According to DFT (PBEsol), MgIn2SiO6 [R-3] has an effective mass of electrons of 0.29 mₑ.
According to AM05, Fr₂ZnCdI₆ [P-3m1] has an effective mass of electrons of 0.66 mₑ.
At the DFT-LDA level, SrCa₂O₃ [P-3m1] shows an effective mass of electrons of 0.50 mₑ.
According to TASK, Mg4SnSe2Te3 [R3m] has an effective mass of electrons of 0.31 mₑ.
At the revTPSS level, BeCdHg₂Te₄ [P-42m] shows an effective mass of electrons of 0.06 mₑ.
According to DFT-LDA, K₂SeSO₈ [P1] has an effective mass of electrons of 2.38 mₑ.
At the DFT (PBEsol) level, MgCdZn₂Te₄ [Amm2] shows an effective mass of electrons of 0.09 mₑ.
According to DFT (PBEsol), AgK₂Rb₂F₅ [C2/m] has an effective mass of electrons of 0.63 mₑ.
According to HSE06+D3(BJ), Cu₂TeI₆ [R-3] (remark: doubtful) has an effective mass of electrons of 0.74 mₑ.
According to HSE06 hybrid DFT, YSO [Cmce] has an effective mass of electrons of 0.51 mₑ.
At the DFT (PBEsol) level, SbTeS [C2/m] shows an effective mass of electrons of 0.27 mₑ.
At the HSE06 hybrid DFT level, Au₂CdSiTe₄ [I-4] shows an effective mass of electrons of 0.05 mₑ.
At the r2SCAN meta-GGA level, LiLuC₂O₆ [R-3] shows an effective mass of electrons of 1.04 mₑ.
According to optB86b-vdW, CdBeSSe [P3m1] has an effective mass of electrons of 0.20 mₑ.
According to r2SCAN meta-GGA, GaBAl4N6 [Cm] has an effective mass of electrons of 0.38 mₑ.
At the optB88-vdW level, CsRbAuP [P2₁/m] shows an effective mass of electrons of 0.40 mₑ.
At the r2SCAN meta-GGA level, BaSrTlTaO₆ [F-43m] shows an effective mass of electrons of 0.36 mₑ.
According to r2SCAN+D3(BJ), HfZrTiTeS₅ [P1] (remark: doubtful) has an effective mass of electrons of 0.68 mₑ.
According to DFT-LDA, Zr₃Pt₃Ge₂C [I-4m2] has an effective mass of electrons of 0.20 mₑ.
According to r2SCAN meta-GGA, Ca₃Mg₃N₄ [C2] has an effective mass of electrons of 0.20 mₑ.
According to SCAN, RbAlSe2 [R-3m] (remark: doubtful) has an effective mass of electrons of 0.36 mₑ.
At the DFT (PBEsol) level, InGaAlBAsN₃ [P1] shows an effective mass of electrons of 0.22 mₑ.
According to rev-vdW-DF2, BaSrZnAsSb [Pm] (remark: doubtful: the gap is so narrow that the bands may be inverted) has an effective mass of electrons of 0.51 mₑ.
According to r2SCAN meta-GGA, Mg₂ZnCd₃O₆ [P1] has an effective mass of electrons of 0.22 mₑ.
According to DFT (PBEsol), BaSrBiTaO₆ [Cm] has an effective mass of electrons of 0.58 mₑ.
At the r2SCAN meta-GGA level, NaLiTiTeO₆ [R3] (remark: doubtful) shows an effective mass of electrons of 1.18 mₑ.
At the r2SCAN+D4 level, CsAlS₂ [C2/c] shows an effective mass of electrons of 0.34 mₑ.
At the mBJ level, Ba₄S₃Se [Pm-3m] shows an effective mass of electrons of 0.52 mₑ.
At the GLLB-SC level, MgHgSi₂P₄ [I-4] shows an effective mass of electrons of 0.27 mₑ.
At the N12 level, Ba₂AgSbO₆ [I4/m] shows an effective mass of electrons of 1.98 mₑ.
At the DFT (PBEsol) level, KLi3TiS4 [P-43m] shows an effective mass of electrons of 1.82 mₑ.
According to r2SCAN+D3(BJ), SiGe₃S₄Se₄ [Imm2] has an effective mass of electrons of 0.27 mₑ.